Calculated properties

Crystal  Space group  Theory  Remark  Result
Na2GeTeO6  P-31c  r2SCAN shifted to the HSE06 gap  -  optical absorption edge at 1 μm⁻¹ (direct transitions only) 5.28 eV; calculated absorption edge offset above Eg 0.42 eV; optical absorption edge at 10 μm⁻¹ (direct transitions only) 5.64 eV; direct contribution to the absorption coefficient at 589 nm 0.00 per μm; theoretical maximum power conversion efficiency of a 0.5 μm thick solar cell from direct absorption 0.0 %
C4H12CuN8  P-1  r2SCAN+rVV10  -  hull distance 261 meV/atom; E_coh per atom 4.05 eV/atom; mass density 1.81 g/cm^3
ZnZr3C  Cmcm  r2SCAN  -  reflectance dip wavelength 460 nm; reflectance at the dip minimum 36 %
LaPdPtIn  P-3m1  r2SCAN  -  plasma frequency 4.48 eV; root-mean-square Fermi velocity 6.01 ×10⁵ m/s; bulk resistivity × electron mean free path 15.7 ×10⁻¹⁶ Ω m²; minimum unscreened plasma frequency 3.16 eV; maximum plasma frequency 5.01 eV; ρλ product along the best axis 12.9 ×10⁻¹⁶ Ω m²
SnSc5Te5  C2/m  r2SCAN+rVV10  -  plasma frequency 2.52 eV; root-mean-square Fermi velocity 5.00 ×10⁵ m/s; bulk resistivity × electron mean free path 39.4 ×10⁻¹⁶ Ω m²; minimum unscreened plasma frequency 2.38 eV; maximum plasma frequency 2.75 eV; ρλ product along the best axis 33.4 ×10⁻¹⁶ Ω m²
Ce3BaK2O8  R3m  HSE06  -  calculated Eg (direct) 4.17 eV; calculated band-gap energy (incl. SOC) 4.07 eV
Pd2LaSiP  I4mm  r2SCAN  -  Im ε_inter at ħω = 3 eV 10; Im ε_inter at ħω = 5 eV 8.4
HfTiAsP  P-3m1  r2SCAN  metallic, and in good metals electrons carry most of the heat  Pugh's ratio B/G 1.58; longitudinal speed of sound 5.69 km/s; transverse sound velocity 3.33 km/s; average elastic wave velocity vm 3.70 km/s; Debye temperature (ΘD) 424 K; minimum lattice thermal conductivity 1.0 W/m·K